Simulation summary

crystal	symmetry	system	functional	remark	result
SiSe2	I-42d	As on Si's site, in the growth that favours it most	r2SCAN+rVV10 with HSE06 band edges	further charges may be stable	E_f(q = +1, EF = E_VBM) -0.29 eV; E_f(q = 0, EF = E_VBM) 0.94 eV; E_f(q = -1, EF = E_VBM) 2.51 eV; E_f(q = -2, EF = E_VBM) 5.81 eV; E_f(q = -3, EF = E_VBM) 9.00 eV
ordered Hg0.5Zn0.5Se	Pna21	vacancy on the Se sublattice, site 4a at 0.1 0.14 0.61, in the growth that favours it most	r2SCAN+rVV10 with HSE06 band edges	further charges may be stable	E_form (EF at midgap) 1.47 eV
Al1 P1 Se1 Zn1	R3m	Fe dopant on a Zn site	hybrid DFT (HSE06)	-	transition level ε(+/0) measured from the VBM 0.26 eV; transition level ε(+/0) measured down from the CBM 2.65 eV; transition level ε(0/-) measured from the VBM 2.53 eV; transition level ε(0/-) measured down from the CBM 0.38 eV
Li3 O4 Sb1	P2/c	Tb dopant on a Li site, site 2e at 0 0.07 0.25, in the growth that favours it most	r2SCAN with HSE06 band edges	-	E_f(q = +2, EF = E_VBM) -4.98 eV; E_f(q = 0, EF = E_VBM) 3.68 eV
Re2N	P63/mmc	(10-11) surface, ending in Re over Re and, on the other side, ending in Re over N	DFT (r2SCAN)	-	γ_avg 2.94 J/m²; half the trace of the mean surface stress tensor (tensile positive) 4.4 N/m
Mn3 O8 P2	P21/c	neutral vacancy on the Mn sublattice, site 2a at 0 0 0, Mn-rich	r2SCAN+U	-	energy of formation 5.20 eV
(101)-oriented Y1 Zn3 surface	Pnma	YZn termination above Zn	DFT (r2SCAN)	-	vacuum work function 3.60 eV
(10-10)-oriented rhombohedral Ni3C surface	-	Ni3C termination above Ni3C	DFT (r2SCAN)	-	directionally averaged tensile surface stress 1.3 N/m